We ran r2SCAN + SOC on C16H16O6 [#2] and found that its valence spin splitting is 0.00 meV, its valence spin splitting coefficient α is 0.00 eV Å, its conduction spin splitting is 0.00 meV and its conduction spin splitting coefficient α is 0.00 eV Å.

When C9H16BNS [#9] is calculated with r2SCAN + SOC, the valence spin splitting is 0.00 meV and the conduction spin splitting is 0.00 meV.

We ran r2SCAN + SOC on ordered Hf0.5Ti0.5O2 [#1] and found that its valence spin splitting is 0.00 meV and its conduction spin splitting is 6 meV.

We ran r2SCAN + SOC on ordered Sr0.75Ca0.25HBr [#99] and found that its valence spin splitting is 0.00 meV and its conduction spin splitting is 0.00 meV.

We ran r2SCAN + SOC on barium beryllium chloride (BaBeCl4) [#52] and found that its valence spin splitting is 0.00 meV, its valence spin splitting coefficient α is 0.00 eV Å, its conduction spin splitting is 0.00 meV and its conduction spin splitting coefficient α is 0.00 eV Å.

We ran r2SCAN + SOC on Sr3CaF8 [I4/mmm] and found that its valence spin splitting is 0.00 meV, its valence spin splitting coefficient α is 0.00 eV Å, its conduction spin splitting is 0.00 meV and its conduction spin splitting coefficient α is 0.00 eV Å.

When C10H12AgN7O3 [P-1] is calculated with r2SCAN + SOC, the valence spin splitting is 0.00 meV, the valence spin splitting coefficient α is 0.00 eV Å, the conduction spin splitting is 0.00 meV and the conduction spin splitting coefficient α is 0.00 eV Å.

When K2Cd(N3)4 [C2/m] is calculated with r2SCAN + SOC, the valence spin splitting is 0.00 meV, the valence spin splitting coefficient α is 0.00 eV Å, the conduction spin splitting is 0.00 meV and the conduction spin splitting coefficient α is 0.00 eV Å.

When Rb2TeI2Br4 [#139] is calculated with r2SCAN + SOC, the valence spin splitting is 0.00 meV, the valence spin splitting coefficient α is 0.00 eV Å, the conduction spin splitting is 0.00 meV and the conduction spin splitting coefficient α is 0.00 eV Å.

We ran r2SCAN + SOC on C6H10N2Na2O10S2Zn [#14] and found that its valence spin splitting is 0.00 meV, its valence spin splitting coefficient α is 0.00 eV Å, its conduction spin splitting is 0.00 meV and its conduction spin splitting coefficient α is 0.00 eV Å.

We ran r2SCAN + SOC on Zr2Y2O5S2 [#139] and found that its valence spin splitting is 0.00 meV, its valence spin splitting coefficient α is 0.00 eV Å, its conduction spin splitting is 0.00 meV and its conduction spin splitting coefficient α is 0.00 eV Å.

When NH4Sb4F13 [I-4] is calculated with r2SCAN + SOC, the valence spin splitting is 0.00 meV and the conduction spin splitting is 2 meV.

We ran r2SCAN + SOC on La3Te4Br [#62] and found that its valence spin splitting is 0.00 meV, its valence spin splitting coefficient α is 0.00 eV Å, its conduction spin splitting is 0.00 meV and its conduction spin splitting coefficient α is 0.00 eV Å.

We ran r2SCAN + SOC on Ba2Sr(BO3)2 [R-3m] and found that its valence spin splitting is 0.00 meV, its valence spin splitting coefficient α is 0.00 eV Å, its conduction spin splitting is 0.00 meV and its conduction spin splitting coefficient α is 0.00 eV Å.

We ran r2SCAN + SOC on cesium chromium oxide (Cs2Cr2O7) [#15] and found that its valence spin splitting is 0.00 meV, its valence spin splitting coefficient α is 0.00 eV Å, its conduction spin splitting is 0.00 meV and its conduction spin splitting coefficient α is 0.00 eV Å.

We ran r2SCAN + SOC on SnCl4·3H2O [#14] and found that its valence spin splitting is 0.00 meV, its valence spin splitting coefficient α is 0.00 eV Å, its conduction spin splitting is 0.00 meV and its conduction spin splitting coefficient α is 0.00 eV Å.

We ran r2SCAN + SOC on barium dititanate [#12] and found that its valence spin splitting is 0.00 meV, its valence spin splitting coefficient α is 0.00 eV Å, its conduction spin splitting is 0.00 meV and its conduction spin splitting coefficient α is 0.00 eV Å.

We ran r2SCAN + SOC on Ba3As2S8 [#164] and found that its valence spin splitting is 0.00 meV, its valence spin splitting coefficient α is 0.00 eV Å, its conduction spin splitting is 0.00 meV and its conduction spin splitting coefficient α is 0.00 eV Å.

We ran r2SCAN + SOC on C15H22O2 [#5] and found that its valence spin splitting is 0.00 meV and its conduction spin splitting is 0.00 meV.

When MgGeWO6 [P-31c] is calculated with r2SCAN + SOC, the valence spin splitting is 0.00 meV, the valence spin splitting coefficient α is 0.00 eV Å, the conduction spin splitting is 0.00 meV and the conduction spin splitting coefficient α is 0.00 eV Å.

When barium strontium zinc sulfide (BaSrZnS3) [#62] is calculated with r2SCAN + SOC, the valence spin splitting is 0.00 meV, the valence spin splitting coefficient α is 0.00 eV Å, the conduction spin splitting is 0.00 meV and the conduction spin splitting coefficient α is 0.00 eV Å.

We ran r2SCAN + SOC on potassium cadmium zirconium sulfide (K2CdZr3S8) [#160] and found that its valence spin splitting is 0.00 meV and its conduction spin splitting is 0.00 meV.

When Na2AgInF6 [R3] is calculated with r2SCAN + SOC, the valence spin splitting is 21 meV, the valence spin splitting coefficient α is 0.11 eV Å and the conduction spin splitting is 0.00 meV.

We ran r2SCAN + SOC on Ca2P6O17 [#4] and found that its valence spin splitting is 0.00 meV and its conduction spin splitting is 0.00 meV.

When rubidium yttrium oxide (Rb5YO4) [#59] is calculated with r2SCAN + SOC, the valence spin splitting is 0.00 meV, the valence spin splitting coefficient α is 0.00 eV Å, the conduction spin splitting is 0.00 meV and the conduction spin splitting coefficient α is 0.00 eV Å.

When C10H24AlN3 [#2] is calculated with r2SCAN + SOC, the valence spin splitting is 0.00 meV, the valence spin splitting coefficient α is 0.00 eV Å, the conduction spin splitting is 0.00 meV and the conduction spin splitting coefficient α is 0.00 eV Å.

When scandium vanadium iridium antimonide (ScVIr2Sb2) [#31] is calculated with r2SCAN + SOC, the valence spin splitting is 0.00 meV, the valence spin splitting coefficient α is 0.10 eV Å and the conduction spin splitting is 7 meV.

When lithium osmium hydride (Li3OsH7) [#8] is calculated with r2SCAN + SOC, the valence spin splitting is 35 meV and the conduction spin splitting is 100 meV.

We ran r2SCAN + SOC on strontium mercury fluoride (SrHgF4) [#123] and found that its valence spin splitting is 0.00 meV, its valence spin splitting coefficient α is 0.00 eV Å, its conduction spin splitting is 0.00 meV and its conduction spin splitting coefficient α is 0.00 eV Å.

We ran r2SCAN + SOC on GaSrAsO [#186] and found that its valence spin splitting is 0.00 meV, its conduction spin splitting is 0.00 meV and its conduction spin splitting coefficient α is 0.24 eV Å.

When LaInO3 [P63cm] is calculated with r2SCAN + SOC, the valence spin splitting is 0.00 meV and the conduction spin splitting is 0.00 meV.

When bismuth gallium iridium sulfide (BiGaIr2S6) [#11] is calculated with r2SCAN + SOC, the valence spin splitting is 0.00 meV, the valence spin splitting coefficient α is 0.00 eV Å, the conduction spin splitting is 0.00 meV and the conduction spin splitting coefficient α is 0.00 eV Å.